Calculated properties

Q: What does PBEsol+D3 give for GeMgNa₂S₄ (I4̄2m, #121)?
A: The ΔEf is -1.1 eV atom⁻¹.

Task: estimate the WC result for Fe₂InTi (P4/mmm, #123) (remark: doubtful: it includes the strain energy of another functional's geometry).
Answer: ΔEf -0.1 eV atom⁻¹

Q: What does PBEsol give for F₆InRu (R3̄m, #166) (remark: not the ground state)?
A: The ΔEf is -1.8 eV atom⁻¹.

Task: estimate the PET-MAD-S 1.6+D3(BJ) (machine-learned potential) result for AgAuSSe₂Si (P2₁, #4) (remark: doubtful: it relaxed to a cell whose proportions differ from the given one's by over 8%).
Answer: ΔEf -0.3 eV atom⁻¹

Q: What does PBEsol give for BeHgPbSe₃ (Cm, #8)?
A: The ΔEf is -0.4 eV atom⁻¹.

Task: estimate the PET-OMat-S (machine-learned potential) result for CoFeMn₂Ni₂ (P3m1, #156).
Answer: ΔEf 0.1 eV atom⁻¹

Task: estimate the PBEsol result for V3Se (I-42m).
Answer: ΔEf -0.3 eV atom⁻¹

Q: What does PBEsol give for CdO₃Pb₂ (I4/mmm, #139)?
A: The ΔEf is -1.0 eV atom⁻¹.

Task: estimate the LDA result for AlLiNi₂ (P4/mmm, #123).
Answer: ΔEf -0.4 eV atom⁻¹

Task: estimate the PBEsol result for InSnTi₆ (Pm3̄, #200).
Answer: ΔEf -0.3 eV atom⁻¹

Q: What does RPA@r2SCAN give for IrN2 (Pnnm)?
A: The ΔEf is 0.6 eV atom⁻¹.

Task: estimate the HSE06 result for ordered BeSn₀.₅Ge₀.₅P₀.₅As₁.₅ (P1, #1).
Answer: ΔEf -0.3 eV atom⁻¹

Task: estimate the r2SCAN+rVV10+SOC result for Au₆La₂Si (P3̄m1, #164).
Answer: ΔEf -0.6 eV atom⁻¹

Q: What does r2SCAN give for Cd₂Mg₂Se₅Sn (I4mm, #107)?
A: The ΔEf is -0.9 eV atom⁻¹.

Q: What does r2SCAN give for Au₄Cu₃Zn (I4/mmm, #139)?
A: The ΔEf is -0.1 eV atom⁻¹.

Task: estimate the HSE06 result for AuAl3In2Se8 (P-4).
Answer: ΔEf -0.8 eV atom⁻¹

Task: estimate the r2SCAN result for PtSbSr (P6₃/mmc, #194).
Answer: ΔEf -1.1 eV atom⁻¹

Task: estimate the PBEsol result for TiNi3AlGa (Pmm2).
Answer: ΔEf -0.5 eV atom⁻¹

Q: What does HSE06 give for Pb2Si5C (P3m1) (remark: doubtful: it includes the strain energy of another functional's geometry)?
A: The ΔEf is 0.7 eV atom⁻¹.

Task: estimate the r2SCAN+rVV10 result for In₂Se₄Sn (R3m, #160) (R3m order with 30% unlike pairs).
Answer: ΔEf -0.6 eV atom⁻¹

Q: What does PBEsol give for Ga₆SSeTe (Cm, #8)?
A: The ΔEf is -0.2 eV atom⁻¹.

Q: What does HSE06 give for Co₂Ga₂Sr (Fddd, #70) (remark: doubtful: it includes the strain energy of another functional's geometry)?
A: The ΔEf is 0.0 eV atom⁻¹.

Task: estimate the LDA result for AtCd₄I₇ (Cm, #8).
Answer: ΔEf -0.9 eV atom⁻¹

Q: What does r2SCAN give for ordered Mg₀.₂₅Hg₀.₅Zn₀.₂₅S (R3m, #160)?
A: The ΔEf is -0.7 eV atom⁻¹.